As1 Ge1 P1 Zn1 (Cc), v_P defect
functional: HSE06
transition level above valence band (+1/0): 0.51 eV
transition level below conduction band (+1/0): 1.10 eV
transition level above valence band (0/-1): 0.79 eV
transition level below conduction band (0/-1): 0.82 eV
transition level above valence band (-1/-3): 1.60 eV
transition level below conduction band (-1/-3): 0.01 eV

Zn2As2O7 (C2/c), Mo on As's site, site 8f at 0.07 0.48 0.87
functional: DD-RSH-CAM
transition level above valence band (+1/0): 4.57 eV
transition level below conduction band (+1/0): 1.84 eV
transition level above valence band (0/-1): 5.80 eV
transition level below conduction band (0/-1): 0.61 eV

MgO (Fm-3m), Mg vacancy
functional: HSE06
transition level above valence band (-1/-2): 1.06 eV
transition level below conduction band (-1/-2): 5.48 eV

ZnO (zinc monoxide) (P63mc), v_Zn defect, on the 2b lattice site, (x, y, z) = (1/3, 2/3, 0.83)
functional: r2SCAN with HSE06 band edges
remark: further charges may be stable
transition level above valence band (-1/-2): 1.70 eV
transition level below conduction band (-1/-2): 0.74 eV

CuPt2S4 (P2/m), Br on S's site, site 2m at 0.25 0 0.76
functional: DD-RSH-CAM
transition level above valence band (+1/0): 0.80 eV
transition level below conduction band (+1/0): 0.05 eV

ZnInGaO4 (IGZO) (R3m), Mg_i defect
functional: HSE06
remark: further charges may be stable
transition level above valence band (+2/+1): 2.92 eV
transition level below conduction band (+2/+1): 0.11 eV
transition level above valence band (+1/0): 3.00 eV
transition level below conduction band (+1/0): 0.03 eV

Mg1 Se2 Zn1 (I-42d), Al_Zn defect
functional: HSE06
transition level above valence band (+1/0): 3.02 eV
transition level below conduction band (+1/0): 0.04 eV

chalcopyrite Ga2AsP (I-42d), v_As defect
functional: HSE06
remark: further charges may be stable
transition level above valence band (-2/-3): 1.94 eV
transition level below conduction band (-2/-3): 0.11 eV

Ca3Ge4 (P63/m), In on Ge's site, site 6h at 0.37 0.06 0.25
functional: r2SCAN with HSE06 band edges
transition level above valence band (0/-1): 0.38 eV
transition level below conduction band (0/-1): 0.32 eV

α-dibismuth trimolybdenum dodecaoxide, Pb_Bi defect, on the 4e position, fractional coordinates 0.09, 0.13, 0.42
functional: HSE06
transition level above valence band (+1/-1): 0.84 eV
transition level below conduction band (+1/-1): 2.84 eV

Mg2 S2 Se1 Zn1 (Cmc21), v_Zn defect
functional: DD-RSH-CAM
transition level above valence band (0/-1): 2.12 eV
transition level below conduction band (0/-1): 2.57 eV
transition level above valence band (-1/-2): 2.14 eV
transition level below conduction band (-1/-2): 2.55 eV

Li4 O5 Se1 (C2/c), v_O defect, 8f lattice site located at 0.18, 0.33, 0.66
functional: HSE06
remark: further charges may be stable
transition level above valence band (+2/0): 2.47 eV
transition level below conduction band (+2/0): 2.34 eV

brownmillerite Sr2ScGaO5, v_O defect, crystallographic site 8c, frac. coords. [0.01, 0.75, 0.25]
functional: r2SCAN with HSE06 band edges
remark: further charges may be stable
transition level above valence band (+2/+1): 3.04 eV
transition level below conduction band (+2/+1): 1.47 eV
transition level above valence band (+1/0): 4.07 eV
transition level below conduction band (+1/0): 0.43 eV

Bi2 Ge2 Se5 (P-3m1), v_Se defect, crystallographic site 2d, x/a = 1/3, y/b = 2/3, z/c = 0.41
functional: r2SCAN+rVV10 with HSE06 band edges
remark: further charges may be stable; By its imaginary polar vibration the perfect crystal would distort at 0 K, and these numbers are for the undistorted form
transition level above valence band (+2/+1): 0.51 eV
transition level below conduction band (+2/+1): 0.27 eV
transition level above valence band (+1/0): 0.54 eV
transition level below conduction band (+1/0): 0.25 eV

zinc-blende SiGe (F-43m), v_Ge–v_Ge, ordered mixed crystal
functional: r2SCAN
remark: v_Ge–v_Ge(0) can rearrange into a lower defect; v_Ge–v_Ge(-1) can rearrange into a lower defect
transition level above valence band (0/-1): 0.22 eV

HfTiO4 (hafnium titanate) (I41/a), Ti_i defect
functional: r2SCAN with HSE06 band edges
remark: further charges may be stable
transition level above valence band (+4/+3): 3.19 eV
transition level below conduction band (+4/+3): 1.78 eV
transition level above valence band (+3/+2): 3.40 eV
transition level below conduction band (+3/+2): 1.57 eV
transition level above valence band (+2/+1): 3.80 eV
transition level below conduction band (+2/+1): 1.17 eV